Crystal	Space group	Functional	Compression modulus [GPa]
Cd3Sn2TeI4Br4	P-3m1	r2SCAN+rVV10	20
Lu2Ti2N3	R-3m	r²SCAN	187
HfNbS3	C2/m	r²SCAN	69
NaPd2Si2	I4/mmm	r²SCAN	101
Ba7CuFe8As16O44	Pm	r2SCAN+U	63
Li6MgTe4	Cmcm	r2SCAN+rVV10	26
Hf2MnCo5B2	P4/mbm	r²SCAN	215
CuFe5O9	P-1	r2SCAN+U	212